Calculations on a substitutional chlorine impurity at the carbon site complexed with a substitutional vanadium impurity at the silicon site in 4H-silicon carbide (on the quasi-cubic site of C and the quasi-cubic site of Si, net spin 3 μB at charge +1 and 2 μB at charge 0) with HSE06 (remark: the spin is unsure; depends on the cell's size) yield a mass-weighted lattice relaxation ΔQ between the +1 and 0 charge states of 1.04 amu^½ Å and a largest atomic displacement between the +1 and 0 charge states of 0.14 Å. Calculations on a substitutional zinc impurity at the germanium site in argutite (germania) (total spin moment of 1 μB in the -1 charge state and 0 μB in the -2 charge state) with DD-r²SCAN yield a mass-weighted lattice relaxation ΔQ between the -1 and -2 charge states of 0.97 amu^½ Å and a largest atomic displacement between the -1 and -2 charge states of 0.06 Å. Calculations on a substitutional aluminum impurity at the silicon site complexed with interstitial hydrogen in beta-silicon nitride (total spin moment of 1 μB in the -1 charge state and 0 μB in the -2 charge state) with DD-r²SCAN (remark: one charge is never the lowest (negative U); it has rearranged away from the named sites; the pair isn't bound at some charges) yield a mass-weighted lattice relaxation ΔQ between the -1 and -2 charge states of 2.93 amu^½ Å and a largest atomic displacement between the -1 and -2 charge states of 0.81 Å. Calculations on boron on a lattice site complexed with interstitial iron in silicon (total spin moment of 4 μB in the +1 charge state and 3 μB in the 0 charge state) with r2SCAN (remark: one charge would lose its carrier to a band) yield a mass-weighted lattice relaxation ΔQ between the +1 and 0 charge states of 0.88 amu^½ Å and a largest atomic displacement between the +1 and 0 charge states of 0.08 Å. Calculations on a substitutional carbon impurity at the oxygen site in monoclinic zirconium dioxide (O site type: 4 × Zr at mean 2.21 Å, spin polarization 1 μB at q = -1 and 0 μB at q = -2) with HSE06 (remark: one charge is never the lowest (negative U)) yield a mass-weighted lattice relaxation ΔQ between the -1 and -2 charge states of 1.90 amu^½ Å and a largest atomic displacement between the -1 and -2 charge states of 0.11 Å. Calculations on N on O's site next to a vacancy of O in β-Ga2O3 [C2/m] (on the O site with 4 Ga neighbours at a mean 2.01 Å and the O site with 3 Ga neighbours at a mean 1.87 Å, net spin 1 μB at charge 0 and 0 μB at charge -1, in a metastable form at charge 0) with DD-r²SCAN (remark: one charge is never the lowest (negative U)) yield a mass-weighted lattice relaxation ΔQ between the 0 and -1 charge states of 3.47 amu^½ Å and a largest atomic displacement between the 0 and -1 charge states of 0.26 Å. Calculations on a substitutional hafnium impurity at the indium site complexed with interstitial oxygen in IGZO [P2/m, No. 10] (with an ordered cation distribution, In sublattice site surrounded by 6 O at 2.19 Å on average, net spin moment 1 μB when the charge is +2 and 0 μB when it is +1) with HSE06 yield a mass-weighted lattice relaxation ΔQ between the +2 and +1 charge states of 3.45 amu^½ Å and a largest atomic displacement between the +2 and +1 charge states of 0.19 Å.